DFT results

rev-vdW-DF2 run on the reaction Mo(NH2)(CO)2* → Mo(NH)(CO)2* + H* on Mo/N-terminated β-Mo2N(001) (remark: this method puts whole depositions too far uphill; the surface itself rearranges) finished: surface reaction energy ΔE, each adsorbate in its own cell = 0.49 eV
r2SCAN+rVV10 run on amorphous TiO2 network, reaction Ti-O + H2 → Ti-H + H-O of one molecule with one Ti-O bond, mean value for 3 representative bonds (remark: this method missed its lab check on reaction energies; a learned potential made the glass; the search is unsure in glasses with a metal; reducing the cations instead may be far more favourable; at some sites the attacked bond doesn't fully break; at some sites it includes a lasting rearrangement of the glass) finished: overall reaction energy from the free gas molecule and guest-free glass to the product (negative if downhill) = 1.56 eV
RPBE//rev-vdW-DF2 run on the reaction Ti(NH2)I2* → TiI2* + NH2* on N/Ti-terminated TiN(100) (remark: this method puts whole depositions too far uphill) finished: surface reaction energy ΔE, each adsorbate in its own cell = 1.15 eV
r2SCAN+rVV10//rev-vdW-DF2 run on surface dissociation step CH3CH* + * → CH3C* + H* on Al/Rh-terminated RhAl(110) (remark: not checked against measurements) finished: surface reaction energy ΔE, each adsorbate in its own cell = -0.22 eV
r2SCAN+rVV10 run on amorphous HfO2 network, reaction Hf-O + H2 → Hf-H + H-O of one molecule with one Hf-O bond, attack on the Hf of an HfO6 unit at one 2.35 Å bond chosen for a low saddle point, leaving O shared by 3 Hf at 101° and 139° to that bond (remark: this method missed its lab check on reaction energies; a learned potential made the glass; other bonds change too; the search is unsure in glasses with a metal) finished: overall reaction energy from the free gas molecule and guest-free glass to the product (negative if downhill) = 0.39 eV
r2SCAN+rVV10 run on OH-terminated a-MoO3 (4.1 OH/nm²) as a model for molybdenum native oxide, reaction O-H* + Hf(MeCp)2Me(OMe) → O-Hf(MeCp)2Me* + MeOH (Hf(MeCp)2Me(OMe) = methoxo(methyl)bis(methylcyclopentadienyl)hafnium), 1.46 nm² periodic slab model (remark: not checked against measurements; one patch of a glass that a learned potential made) finished: ΔE_rxn (separated reactants → separated products) = -1.11 eV
rev-vdW-DF2//r2SCAN+rVV10 run on H-covered Al(111) (8.2 H atoms per nm² on the terrace), etch step *AlH + *H → AlH2(g) (the Al is an adatom, and takes H from the terrace), in-plane supercell area: 1.10 nm2 (remark: not checked against measurements) finished: energy of reaction to the adsorbed products, desorption energy not included = -0.33 eV, reaction energy to the adsorbed product in its lowest form found = -0.48 eV
optB88-vdW//rev-vdW-DF2 run on reaction cyclo[C(C)CCHCHCH]* → cyclo[CCCHCHCH]* + C* on Al/Ni-terminated NiAl(110) (remark: not checked against measurements) finished: surface reaction energy ΔE, each adsorbate in its own cell = 0.14 eV